Within HSE06, AlMo (space group C2/m, No. 12) is found to have an atomic volume of 15 Å3/atom. Within r2SCAN, Cd2SiGeO6 (space group R-3) (R-3 order with 100% unlike pairs) is found to have an atomic volume of 11 Å3/atom. Cu4ZnCdSi2S4Se4 (space group P1, No. 1) (uniaxial strain ∥ [010]: +1%) was studied in MACE-MPA-0 (machine-learned potential), where its atomic volume equals 21 Å3/atom. Within SCAN+rVV10, Zr2TiSe6 (space group P-31m, No. 162) is found to have an atomic volume of 25 Å3/atom. Within PET-OMat-S (machine-learned potential), VMoF6 (space group R-3, No. 148) is found to have an atomic volume of 15 Å3/atom. Ag8Cd (space group I4/mmm, No. 139) was studied in PET-MAD-S 1.6 (machine-learned potential), where its atomic volume equals 18 Å3/atom. NaN3 (space group C2/m) was studied in vdW-DF3-opt1, where its atomic volume equals 14 Å3/atom. In4Al2N3As3 (space group P3m1, No. 156) was studied in PET-MAD-S 1.6 (machine-learned potential), where its atomic volume equals 20 Å3/atom. Within PET-OMat-S (machine-learned potential), Pd3Au2Al (space group Cmmm) (-3% biaxial strain in the (001) plane) is found to have an atomic volume of 16 Å3/atom. TaPt6Ge (space group P4/mmm, No. 123) was studied in TM, where its atomic volume equals 15 Å3/atom. Cu2HgSiS4 (space group I-42m, No. 121) (under an applied pressure of 2 GPa) was studied in PET-MAD-S 1.6+D3(BJ) (machine-learned potential), where its atomic volume equals 18 Å3/atom. Ba2Fe13O22 (space group Cmce, No. 64) was studied in r2SCAN+rVV10, where its atomic volume equals 11 Å3/atom. Ba2MgMoO6 (space group P4/mmm, No. 123) (P4/mmm configuration, 33% heteroatomic pairs) was studied in PBEsol, where its atomic volume equals 13 Å3/atom. RbGeBi (space group P63mc, No. 186) was studied in PBEsol, where its atomic volume equals 35 Å3/atom. Within r2SCAN, CoAuCuBi3 (space group P-3m1, No. 164) ((11-20)-plane biaxial strain: -2.4%) is found to have an atomic volume of 21 Å3/atom. Within PBEsol, BaAgPS4 (space group I-4, No. 82) (remark: doubtful: it relaxed to a cell whose proportions differ from the given one's by over 8%) is found to have an atomic volume of 28 Å3/atom. Zr3C2 (space group P4/mbm, No. 127) was studied in MACE-MPA-0 (machine-learned potential), where its atomic volume equals 14 Å3/atom. HfTaW2Ge2 (space group P4mm, No. 99) was studied in PBEsol, where its atomic volume equals 17 Å3/atom. Zr6SiSb2 (space group P-62m) was studied in HSE06, where its atomic volume equals 21 Å3/atom. Within PET-OMAD-S (machine-learned potential), YZn2Tl (space group Cmcm, No. 63) is found to have an atomic volume of 20 Å3/atom. Within r2SCAN+D3(BJ), C2Cl4N3P (space group Cmcm, No. 63) is found to have an atomic volume of 19 Å3/atom. Within r2SCAN, NaBa2O6At (space group Fm-3m) (-1.2% uniaxial strain along [001]) is found to have an atomic volume of 15 Å3/atom. Within HSE06, LiYbTe2 (space group R-3m, No. 166) is found to have an atomic volume of 28 Å3/atom. Within LDA, Hg2MgSTe2 (space group I-4m2, No. 119) is found to have an atomic volume of 30 Å3/atom. Within PBEsol, EuCuSBr (space group P4/nmm, No. 129) is found to have an atomic volume of 21 Å3/atom. Within MS-PBEl, MnAl (space group P4/mmm, No. 123) is found to have an atomic volume of 13 Å3/atom. Within vdW-DF3-opt2, Zr2I5Br (space group Amm2, No. 38) is found to have an atomic volume of 37 Å3/atom. Hf2VSi2Ge (space group Cmmm, No. 65) was studied in r2SCAN, where its atomic volume equals 16 Å3/atom. Within EAM (force field), Ti7W5 (space group Cmmm, No. 65) ((001)-plane biaxial strain: +1.5%) is found to have an atomic volume of 17 Å3/atom. Within r2SCAN, U2Cu4P5 (space group I4/mmm, No. 139) (remark: doubtful) is found to have an atomic volume of 16 Å3/atom. Within r2SCAN, LuBiO2 (space group R-3m, No. 166) (uniaxial strain ∥ [0001]: +0.75%) is found to have an atomic volume of 18 Å3/atom. Pd9InSn2 (space group P4/mmm, No. 123) was studied in PBEsol, where its atomic volume equals 16 Å3/atom.